First-principles data

PBEsol+D3(BJ) run on CaIrO3-type ZnNaF₃, V_F× defect (site 1 of 2), 30-atom cell (remark: doubtful) finished: total spin moment per cell = 0.928 μ_B
r2SCAN run on BiSeO3Cl [P212121], neutral Se vacancy, 24-atom cell finished: total spin moment per cell = 2 μ_B, highest spin moment of any atom = 0.703 μ_B
HLE17 run on LiNbO3-type TiMgO₃ [R3c], Sb_Ti defect, 1 in 8 finished: total spin moment per cell = 1 μ_B, highest spin moment of any atom = 0.207 μ_B
optB86b-vdW run on KLa2TaO6 [R3], W substituting for Ta, 1 in 4 finished: total spin moment per cell = 0.999 μ_B, highest spin moment of any atom = 0.611 μ_B
LAK run on monoclinic MoZnO₄, Ta_Mo defect, 1 in 4 finished: total spin moment per cell = 0.995 μ_B, highest spin moment of any atom = 0.138 μ_B
mBEEF run on TaNiO₄ [I4₁md], Hᵢ× defect, 36-atom cell finished: total spin moment per cell = 7 μ_B, highest spin moment of any atom = 1.369 μ_B
MGGAC run on β-GaSe, Pd_Ga defect, 1 in 16 (remark: doubtful: the moment doesn't fit the electron count, so bands are partly filled on this k-mesh) finished: total spin moment per cell = 0.784 μ_B, highest spin moment of any atom = 0.330 μ_B
r2SCAN run on ordered Mg₀.₅Hg₀.₅O [R3̄m], Ag_Hg defect, 1 in 13 finished: total spin moment per cell = 1 μ_B, highest spin moment of any atom = 0.233 μ_B